Simulation summary

| formula | space group | theory | result |
|---|---|---|---|
| Nb4VMo | P-3m1 | r²SCAN | absolute value of eQV_zz/h at the molybdenum nucleus 1.14 MHz; highest NQR transition frequency for Mo 0.341 MHz |
| BaZn<sub>2</sub>As<sub>2</sub> | Fddd | r2SCAN+rVV10 | absolute value of eQV_zz/h at the zinc nucleus 2.55 MHz; highest NQR transition frequency for Zn 0.762 MHz; principal EFG component V<sub>zz</sub> at the As site -8.00 ×10²¹ V/m²; asymmetry parameter of the electric field gradient at As 0.03; absolute value of eQV_zz/h at the arsenic nucleus 60.2 MHz; highest NQR transition frequency for As 30.1 MHz |
| YMgZn<sub>2</sub>Ga<sub>2</sub> | P-3m1 | r²SCAN | absolute value of eQV_zz/h at the gallium nucleus 35.6 MHz; highest NQR transition frequency for Ga 17.8 MHz |
| CoVS<sub>2</sub> | Pnma | r²SCAN | absolute value of eQV_zz/h at the vanadium nucleus 2.54 MHz; highest NQR transition frequency for V 0.503 MHz |